Computed values

third transition state in the aqueous cleavage of the Ge-Ge bond of Ge(GeH3)(OH)2-GeH3 (a cluster model of germanium) by F⁻, 2 further explicit waters, etchant at 1 mol/L, associative path; at this point: H transfer
functional: ωB97M-V/SMD//B3LYP-D4
IAO partial charge of the central Ge: 1.36 e
net atomic charge of the leaving Ge from IAO population analysis: -0.08 e

second intermediate in the aqueous oxidation of the Ge-Si bond of Ge(OH)F2-SiH3 (a cluster model of SiGe) by HO2⁻, 3 further explicit waters, etchant at 1 mol/L, multistep oxidation; at this point: with the bond broken and nothing in its place
functional: ωB97M-V/SMD//B3LYP-D4
IAO partial charge of the central Ge: 0.92 e
net atomic charge of the leaving Si from IAO population analysis: 1.01 e